compound	symmetry	case	functional	result
CdO	Fm-3m	(001) surface, 9.4 Å film	PBEsol	average nearest-neighbour interatomic distance 2.344 Å; geometric slab thickness excluding atomic radii 7.062 Å; minimum interatomic distance 2.336 Å
HfZrS$_4$	P2/m, #10	two-dimensional crystal, 3L	PBE+D3(BJ)	average nearest-neighbour interatomic distance 2.541 Å; thickness d from the bottommost to the topmost atom 14.42 Å; mean interlayer distance 5.751 Å
In$_2$SeS	R3m, #160	two-dimensional crystal, 4L	PBE+D3(BJ)	average nearest-neighbour interatomic distance 2.593 Å; thickness d from the bottommost to the topmost atom 29.81 Å; mean interlayer distance 8.179 Å
SnSi2CGe2	P3m1	(11-20) surface, 3.8 Å film	LDA	average nearest-neighbour interatomic distance 2.106 Å; geometric slab thickness excluding atomic radii 2.711 Å; minimum interatomic distance 1.777 Å